Task: estimate the GGA-PBEsol result for SnSi2Ge3 (Imm2) (-2% uniaxial strain along [010]).
Answer: E_strained − E_unstrained 3.708 meV atom⁻¹ and uniaxial stress (tension positive) -2.567 GPa